Calculated properties

[HSE06 hybrid DFT] K2FeCuC6N6 in P-1 (remark: doubtful): computed widest DOS gap near the Fermi level EF = 3.370 eV
[DFT (PBEsol)] Sc3P2 in Pnma, As substituting for P (7-fold site), 1 in 16: substitutional energy = 0.42 eV
[r2SCAN meta-GGA] YAu2 in I4/mmm, (001) surface, 13.4 Å film: mean nearest-neighbor separation = 2.992 angstrom, film thickness measured between the outermost atomic centers = 11.94 angstrom, closest atom–atom distance = 2.976 angstrom
[r2SCAN meta-GGA] Cu2ZnGeTe4 in I-42m, Rh substituting for Zn, 1 in 5: computed HOMO-LUMO gap = 0.000 eV